DFT results

When trigonal ReWSe2Te2 [P3m1] is calculated with rVV10, the density of states within about 0.2 eV of the Fermi energy is 0.558 states/eV per atom, the spin polarisation in the vicinity of the Fermi level is 34.95 %, the VRH shear modulus G is 18.66 GPa, the Hill-averaged Young's modulus is 48.30 GPa, the stiffness matrix element C11 is 78.02 GPa and the stiffness matrix element C12 is 37.78 GPa.
When tetragonal CrAl3 intermetallic [I4/mmm] is calculated with DFT-HSE06 (remark: not the ground state), the density of states within about 0.2 eV of the Fermi energy is 0.289 states/eV per atom, the spin polarisation in the vicinity of the Fermi level is -27.39 % and the largest atomic spin magnetic moment is 3.262 Bohr magnetons.
When triclinic AgAl5 intermetallic [P1] (on the lattice of MgAl5) is calculated with DFT-r2SCAN (remark: doubtful), the density of states within about 0.2 eV of the Fermi energy is 0.382 states/eV per atom.
When cubic Zr3TaN (zirconium tantalum nitride) [Pm-3m] (on the lattice of Ti3TaN) is calculated with DFT-HSE06, the density of states within about 0.2 eV of the Fermi energy is 0.387 states/eV per atom.